formula, space group, theory, modulus of rigidity (G) [GPa], Young's modulus E [GPa], measured
MgHfBi2, P-3m1, DFT (r2SCAN), 32, 80, -
MnO(PO₄), No. 62, r²SCAN+U, 55, 137, -
open-framework Si (Si24), Cmcm, DFT (r2SCAN), 52, 130, "Si (diamond, Fd-3m): Young's modulus 169 GPa (298 K, in the (111) plane); Si (phase not stated): shear modulus 66.5 GPa (isotropic average)"
Hg2ZnS3, Cmc21, r²SCAN+rVV10, 19, 52, -
Mg4TeSe2S, Pmm2, r²SCAN+rVV10, 17, 45, -
WRu3, P-6m2, DFT (r2SCAN), 144, 377, -
CoRuAs2, Pmn21, DFT (r2SCAN), 85, 216, -
La₃SnN, No. 221, DFT (r2SCAN), 44, 111, -